First-principles data

| Crystal | Space group | Theory | Net magnetic moment [μB/atom] |
|---|---|---|---|
| VSnHfSe6 | P3m1 | DFT (r2SCAN) | 0.12 |